DD-RSH-CAM run on yttrium aluminum garnet (Y3Al5O12), substitutional calcium impurity at the yttrium site (Ca_Y) finished: nearest-neighbour distance dNN of Ca (neighbour: O), charge +3 = 2.19 Å, Ca off-site displacement, q = +3 = 0.46 Å, nearest-neighbour distance dNN of Ca (neighbour: O), charge +1 = 2.32 Å, Ca off-site displacement, q = +1 = 0.22 Å, nearest-neighbour distance dNN of Ca (neighbour: O), charge 0 = 2.27 Å, Ca off-site displacement, q = 0 = 0.11 Å